DFT results

[LDA (VWN)] 1T-PtSe2: mean density of states in a window of roughly ±0.4 eV centred on E_F = 0.254 states/eV per atom